Calculated properties

BEEF-vdW on rev-vdW-DF2 geometries run on unmodified silver (111), ordered monolayer of the phosphonic acid C11H25O3P (R-PO(OH)2 → RPO3H* + ½ H2, R = undecyl), 3.97 molecules per nm², 2 per cell (remark: this kind of calculation missed its lab check; such changes were mostly too negative) finished: change in work function on coating = -0.30 eV
rev-vdW-DF2 run on unmodified copper (110), ordered monolayer of the amine C18H39N (R-NH2 → RNH2*, R = octadecyl), 3.72 molecules per nm², 1 per cell (remark: this kind of calculation missed its lab check; such changes were mostly too negative; a thicker slab binds a little more weakly) finished: change in work function on coating = -2.23 eV